DFT results

When InP (space group F-43m) doped with Se to 1.2×10²¹ cm⁻³ (6.25% substitution of P) (periodic dopant array, charge state q = 0, cell fixed to the undoped r2SCAN+rVV10 lattice, no SOC) is calculated with TASK on r2SCAN geometries (remark: not checked against measurements), the cell volume times rms matrix element of the dopant potential between conduction states separated by 1.07 Å⁻¹ and lying 0.81 eV from the band edge is 45 eV Å³.

We ran TASK on r2SCAN geometries on InGaZnO4 (R3m) with Sr on 25% of the Zn sites (3.1×10²¹ cm⁻³) (crystal with Ga and Zn in separate layers, periodic array of neutral dopants, at the undoped r2SCAN lattice, no spin-orbit coupling) (remark: not checked against measurements) and found that its cell volume times rms matrix element of the dopant potential between conduction states separated by 1.12 Å⁻¹ and lying 2.69 eV from the band edge is 44 eV Å³.

When InAs (F-43m) with Te on 1.56% of the As sites (2.8×10²⁰ cm⁻³) (periodic array of neutral dopants, at the undoped r2SCAN+rVV10 lattice, no spin-orbit coupling) is calculated with LAK on r2SCAN geometries (remark: not checked against measurements), the cell volume times rms matrix element of the dopant potential between conduction states separated by 0.45 Å⁻¹ and lying 1.25 eV from the band edge is 34 eV Å³.

When 3C-SiC (F-43m) with Te on 6.25% of the C sites (3.0×10²¹ cm⁻³) (periodic array of neutral dopants, at the undoped r2SCAN lattice, no spin-orbit coupling) is calculated with LAK on r2SCAN geometries (remark: not checked against measurements), the cell volume times rms matrix element of the dopant potential between conduction states separated by 1.44 Å⁻¹ and lying 0.00 eV from the band edge is 210 eV Å³.

When the F-43m InP host with silicon incorporated at 1.56% of the indium lattice positions (3.1×10²⁰ cm⁻³) (periodic dopant array, charge state q = 0, cell fixed to the undoped r2SCAN+rVV10 lattice, no SOC) is calculated with TASK on r2SCAN geometries (remark: not checked against measurements), the cell volume times rms matrix element of the dopant potential between conduction states separated by 0.93 Å⁻¹ and lying 0.88 eV from the band edge is 200 eV Å³.

When Te-doped 3C-SiC (F-43m) with 3.7% of the Si sites substituted (1.8×10²¹ cm⁻³) (ordered neutral dopants, r2SCAN lattice parameters of the pristine host, site symmetry -43m, spin-orbit coupling neglected) is calculated with TASK on r2SCAN geometries (remark: not checked against measurements; another form is close in energy, and other methods may prefer it), the cell volume times rms matrix element of the dopant potential between conduction states separated by 0.96 Å⁻¹ and lying 0.89 eV from the band edge is 2 eV Å³.

When In2O3 (Ia-3) with H on 2.08% of the O sites (9.5×10²⁰ cm⁻³) (periodic array of neutral dopants, at the undoped r2SCAN lattice, no spin-orbit coupling) is calculated with TASK on r2SCAN geometries (remark: not checked against measurements), the cell volume times rms matrix element of the dopant potential between conduction states separated by 0.62 Å⁻¹ and lying 1.21 eV from the band edge is 160 eV Å³.

We ran TASK on r2SCAN geometries on Fd-3m Si with [Ge_Si] = 1.5×10²¹ cm⁻³ (3.12% of lattice sites) (periodically repeated neutral dopants, lattice constants fixed at the undoped r2SCAN values, no SOC) (remark: not checked against measurements) and found that its cell volume times rms matrix element of the dopant potential between conduction states separated by 1.15 Å⁻¹ and lying 0.13 eV from the band edge is 15 eV Å³.

When the F-43m GaAs host with selenium incorporated at 3.12% of the arsenic lattice positions (6.9×10²⁰ cm⁻³) (periodically repeated neutral dopants, lattice constants fixed at the undoped r2SCAN values, no SOC) is calculated with LAK on r2SCAN geometries (remark: not checked against measurements), the cell volume times rms matrix element of the dopant potential between conduction states separated by 0.96 Å⁻¹ and lying 0.42 eV from the band edge is 68 eV Å³.

When InGaZnO4 (R3m) with F on 6.25% of the O sites (3.1×10²¹ cm⁻³) (crystal with Ga and Zn in separate layers, periodic array of neutral dopants, site beside 1 Ga and 3 Zn, at the undoped r2SCAN lattice, site symmetry 3m, no spin-orbit coupling) is calculated with r²SCAN (remark: not checked against measurements; another form is close in energy, and other methods may prefer it), the cell volume times rms matrix element of the dopant potential between conduction states separated by 1.12 Å⁻¹ and lying 2.69 eV from the band edge is 27 eV Å³.

When the F-43m InP host with tellurium incorporated at 1.56% of the phosphorus lattice positions (3.1×10²⁰ cm⁻³) (periodic dopant array, charge state q = 0, cell fixed to the undoped r2SCAN+rVV10 lattice, no SOC) is calculated with LAK on r2SCAN geometries (remark: not checked against measurements), the cell volume times rms matrix element of the dopant potential between conduction states separated by 0.93 Å⁻¹ and lying 0.88 eV from the band edge is 47 eV Å³.

We ran TASK on r2SCAN geometries on SiGe (F-43m) with Pb on 6.25% of the Ge sites (1.5×10²¹ cm⁻³) (ordered alloy, periodic array of neutral dopants, at the undoped r2SCAN lattice, no spin-orbit coupling) (remark: not checked against measurements) and found that its cell volume times rms matrix element of the dopant potential between conduction states separated by 1.13 Å⁻¹ and lying 0.07 eV from the band edge is 63 eV Å³.

When ZnO (P63mc) with Br on 2.78% of the O sites (1.2×10²¹ cm⁻³) (periodic array of neutral dopants, at the undoped r2SCAN lattice, no spin-orbit coupling) is calculated with HSE06 on r2SCAN geometries (remark: not checked against measurements), the cell volume times rms matrix element of the dopant potential between conduction states separated by 0.60 Å⁻¹ and lying 1.05 eV from the band edge is 68 eV Å³.

When bulk SnO2 (P42/mnm) in which Zr substitutes for 6.25 mol% of the Sn (dopant density 1.7×10²¹ cm⁻³) (periodically repeated neutral dopants, lattice constants fixed at the undoped r2SCAN values, no SOC) is calculated with HSE06 on r2SCAN geometries (remark: not checked against measurements), the cell volume times rms matrix element of the dopant potential between conduction states separated by 0.82 Å⁻¹ and lying 1.90 eV from the band edge is 50 eV Å³.

When 4H-SiC (P63mc) with N on 2.08% of the C sites (1.0×10²¹ cm⁻³) (periodic array of neutral dopants, site beside 4 Si (quasi-cubic), at the undoped r2SCAN lattice, site symmetry 3m, no spin-orbit coupling) is calculated with TASK on r2SCAN geometries (remark: not checked against measurements; another form is close in energy, and other methods may prefer it), the cell volume times rms matrix element of the dopant potential between conduction states separated by 1.18 Å⁻¹ and lying 0.00 eV from the band edge is 63 eV Å³.

We ran HSE06 on r2SCAN geometries on GaN (space group P6_3mc) doped with 9.2×10²⁰ cm⁻³ of Se replacing 2.08% of the N atoms (periodically repeated neutral dopants, lattice constants fixed at the undoped r2SCAN values, no SOC) (remark: not checked against measurements) and found that its cell volume times rms matrix element of the dopant potential between conduction states separated by 0.61 Å⁻¹ and lying 1.21 eV from the band edge is 64 eV Å³.

We ran r²SCAN on 4H-SiC (space group P6₃mc) with 0.781% of the Si atoms replaced by Ge (3.8×10²⁰ cm⁻³) (neutral impurity under periodic boundary conditions, hexagonal-layer site surrounded by 4 C, site-symmetry group 3m, cell held at the undoped r2SCAN lattice, without spin-orbit coupling) (remark: not checked against measurements; another form is close in energy, and other methods may prefer it) and found that its cell volume times rms matrix element of the dopant potential between conduction states separated by 1.18 Å⁻¹ and lying 0.00 eV from the band edge is 4 eV Å³.

We ran HSE06 on r2SCAN geometries on R3m-phase InGaZnO4 doped on the Ga site at Tl/(Tl + Ga) = 25 at.% (3.1×10²¹ Tl atoms/cm³) (periodically doped crystal, Ga and Zn segregated by layer, neutral dopants, cell held at the pristine r2SCAN size and shape, no spin-orbit interaction) (remark: not checked against measurements) and found that its cell volume times rms matrix element of the dopant potential between conduction states separated by 1.12 Å⁻¹ and lying 2.69 eV from the band edge is 130 eV Å³.

We ran TASK on r2SCAN geometries on the F-43m SiGe host with tin incorporated at 1.56% of the silicon lattice positions (3.7×10²⁰ cm⁻³) (atomically ordered alloy, neutral dopants on a regular lattice, r2SCAN cell of the dopant-free crystal, SOC off) (remark: not checked against measurements) and found that its cell volume times rms matrix element of the dopant potential between conduction states separated by 0.57 Å⁻¹ and lying 0.04 eV from the band edge is 32 eV Å³.

We ran r²SCAN on In2O3 (cubic, Ia-3) with a substitutional Tl content of 9.5×10²⁰/cm³ (3.12% of In lattice sites) (neutral dopant in a periodic supercell, site coordinated by 6 O, undoped r2SCAN lattice parameters, site symmetry 2, without SOC) (remark: not checked against measurements; another form is close in energy, and other methods may prefer it) and found that its cell volume times rms matrix element of the dopant potential between conduction states separated by 0.62 Å⁻¹ and lying 1.21 eV from the band edge is 81 eV Å³.

We ran r²SCAN on I-substituted β-Ga2O3 (C2/m, I on O sites, I/(I+O) = 2.78 at.%, 1.6×10²¹ cm⁻³) (periodic array of neutral dopants, site beside 3 Ga (1 of them tetrahedral), at the undoped r2SCAN lattice, no spin-orbit coupling) (remark: not checked against measurements; forms that distort the whole host were lower) and found that its cell volume times rms matrix element of the dopant potential between conduction states separated by 0.67 Å⁻¹ and lying 1.21 eV from the band edge is 78 eV Å³.

When β-Ga2O3 (C2/m) with Sc on 8.33% of the Ga sites (3.2×10²¹ cm⁻³) (periodic array of neutral dopants, site beside 6 O, at the undoped r2SCAN lattice, no spin-orbit coupling) is calculated with HSE06 on r2SCAN geometries (remark: not checked against measurements), the cell volume times rms matrix element of the dopant potential between conduction states separated by 0.87 Å⁻¹ and lying 1.74 eV from the band edge is 24 eV Å³.

When GaAs (F-43m) with Te on 1.56% of the As sites (3.4×10²⁰ cm⁻³) (periodic array of neutral dopants, at the undoped r2SCAN lattice, no spin-orbit coupling) is calculated with TASK on r2SCAN geometries (remark: not checked against measurements), the cell volume times rms matrix element of the dopant potential between conduction states separated by 0.96 Å⁻¹ and lying 0.43 eV from the band edge is 32 eV Å³.

We ran r²SCAN on 4H-SiC (space group P6₃mc) with 1.56% of the C atoms replaced by P (7.6×10²⁰ cm⁻³) (neutral impurity under periodic boundary conditions, hexagonal-layer site surrounded by 4 Si, site-symmetry group 3m, cell held at the undoped r2SCAN lattice, without spin-orbit coupling) (remark: not checked against measurements; another form is close in energy, and other methods may prefer it) and found that its cell volume times rms matrix element of the dopant potential between conduction states separated by 1.18 Å⁻¹ and lying 0.00 eV from the band edge is 75 eV Å³.

When InGaZnO4 (space group R3m) with 6.25% Si substitution on the Ga sublattice (7.7×10²⁰ cm⁻³) (periodically doped crystal, Ga and Zn segregated by layer, neutral dopants, cell held at the pristine r2SCAN size and shape, no spin-orbit interaction) is calculated with TASK on r2SCAN geometries (remark: not checked against measurements), the cell volume times rms matrix element of the dopant potential between conduction states separated by 0.60 Å⁻¹ and lying 1.09 eV from the band edge is 8 eV Å³.

When Sc-substituted β-Ga2O3 (C2/m, Sc on Ga sites, Sc/(Sc+Ga) = 4.17 at.%, 1.6×10²¹ cm⁻³) (charge-neutral periodic doping, site bonded to 6 oxygen atoms, cell fixed to the undoped r2SCAN lattice, dopant site symmetry m, no spin-orbit interaction) is calculated with r²SCAN (remark: not checked against measurements), the cell volume times rms matrix element of the dopant potential between conduction states separated by 0.67 Å⁻¹ and lying 1.21 eV from the band edge is 44 eV Å³.

We ran TASK on r2SCAN geometries on P-doped 3C-SiC (F-43m) with 3.7% of the C sites substituted (1.8×10²¹ cm⁻³) (periodically repeated neutral dopants, lattice constants fixed at the undoped r2SCAN values, no SOC) (remark: not checked against measurements) and found that its cell volume times rms matrix element of the dopant potential between conduction states separated by 0.96 Å⁻¹ and lying 0.89 eV from the band edge is 47 eV Å³.

We ran r²SCAN on the F-43m SiGe host with carbon incorporated at 1.56% of the silicon lattice positions (3.7×10²⁰ cm⁻³) (atomically ordered alloy, neutral dopants on a regular lattice, r2SCAN cell of the dopant-free crystal, SOC off) (remark: not checked against measurements) and found that its cell volume times rms matrix element of the dopant potential between conduction states separated by 0.57 Å⁻¹ and lying 0.04 eV from the band edge is 8 eV Å³.

When the P-4m2 phase of Si3Ge in which tellurium substitutes for 12.5% of the germanium atoms (1.5×10²¹ dopants per cm³) (atomically ordered alloy, neutral dopants on a regular lattice, r2SCAN cell of the dopant-free crystal, SOC off) is calculated with TASK on r2SCAN geometries (remark: not checked against measurements), the cell volume times rms matrix element of the dopant potential between conduction states separated by 1.14 Å⁻¹ and lying 0.20 eV from the band edge is 190 eV Å³.